| Compound | Symmetry | System | Functional | Remark | Result |
|---|---|---|---|---|---|
| Au2V | No. 71 | - | LDA | not the ground state | DOS within ~0.2 eV of E_F 1.166 states/eV per atom; Fermi velocity averaged over the Fermi surface 2.157 10⁵ m/s; spin polarization near the Fermi level 71.28 %; maximum local spin moment 1.630 Bohr magnetons |
| stannite-type InMn2CuSe4 | No. 121 | uniaxially strained by +1% along [110], zero transverse strain | LC-ωPBE | - | theoretical lowest direct bandgap 6.408 eV; maximum local spin moment 4.544 Bohr magnetons |
| AlHf2C | No. 194 | at the lattice parameters of Ta2AlC | PBEsol | - | DOS within ~0.2 eV of E_F 0.378 states/eV per atom; Hill-averaged shear modulus G_H 137.0 GPa; isotropic Young's modulus in the Voigt–Reuss–Hill (VRH) scheme 345.9 GPa; elastic stiffness coefficient c11 415.9 GPa; elastic stiffness coefficient c12 136.2 GPa; elastic stiffness coefficient c13 171.1 GPa |
| W3Zr3C5 | No. 8 | - | LAK | - | DOS within ~0.4 eV of E_F 0.356 states/eV per atom |
| Sc2PdGa2 | P4/mbm | - | HISS | - | DOS within ~0.2 eV of E_F 0.459 states/eV per atom; Hill-averaged shear modulus G_H 56.68 GPa; isotropic Young's modulus in the Voigt–Reuss–Hill (VRH) scheme 143.9 GPa; elastic stiffness coefficient c11 159.8 GPa; elastic stiffness coefficient c12 113.3 GPa; elastic stiffness coefficient c13 60.77 GPa |
| In2Au | No. 140 | - | TM | - | DOS within ~0.2 eV of E_F 0.386 states/eV per atom |
| GaIn6As6Sb | No. 160 | (0001)-plane biaxial strain: +3.6%, cell clamped out of plane | BEEF-vdW | - | E(ε) − E(0) 23.45 meV atom⁻¹; mean in-plane normal stress in the tension-positive convention 3.170 GPa |
| PtTi8 | No. 139 | - | r2SCAN | - | average volume per atom 16.6 Å³/atom |